Calculated properties

r2SCAN+rVV10 run on bare Ru(0001), reaction Cu(dmap)2 → Cu(dmap)* + dmap* (Cu(dmap)2 = bis(1-dimethylamino-2-propoxo)copper), 1.57 nm² cell finished: Cu-O distance at the transition state (a bond that the reaction breaks) = 2.20 Å, Cu-N distance at the transition state (a bond that the reaction breaks) = 3.05 Å, lower bound on the transition state's imaginary frequency = 59 cm-1